Calculated properties

[r2SCAN+U] Ag2NiGaF8 (P2/m, #10): hole effective mass along [101] = 6.4 m₀, hole mass along the b-axis = 22 m₀
[r2SCAN+SOC] TlHgO(PO4) (C2/c, #15): spin-orbit-induced spin splitting in the valence band = 0.00 meV, valence-band spin-splitting constant = 0.00 eV Å, spin-splitting energy ΔE (CB) = 0.00 meV, conduction-band spin-splitting coefficient α = 0.00 eV Å
[r2SCAN+rVV10] C3H8N4O2S (P21/c, #14): energy above hull (E_hull) = 76 meV atom⁻¹, atomisation energy per atom = 4.31 eV atom⁻¹, mass density = 1.55 g/cc
[r2SCAN+rVV10] RbZnPuTe3 (Cmcm, #63): density-of-states mass of conduction electrons = 4.8 m₀, N_c at 300 K = 2.7e+20 cm^-3, energy separation to the next conduction band of the same spin = 0.02 eV, E_CBM(opposite spin) − E_CBM = 1.08 eV, hole effective mass m_p* = 0.49 m₀, density-of-states mass m_d* for holes = 0.44 m₀
[DFT (r2SCAN)] SrCu2Sn2 (C2/m, #12): mean Bader basin volume V_Bader of Sr = 19.8 Å3, mean Bader basin volume V_Bader of Cu = 17.2 Å3, mean Bader basin volume V_Bader of Sn = 28.7 Å3
[DFT (r2SCAN)] PbTa4O11 (R32, #155): electron band mass = 2.20 m₀
[DFT (r2SCAN)] Ti2TaPd9 (P4/mmm, #123): closest Ti–Pd contact distance = 2.72 Å, NN Pd–Pd separation = 2.76 Å, closest Ta–Pd contact distance = 2.76 Å
[DFT (r2SCAN)] ZrRuIrIn (F-43m, #216): DOS at E_F = 0.072 per eV per atom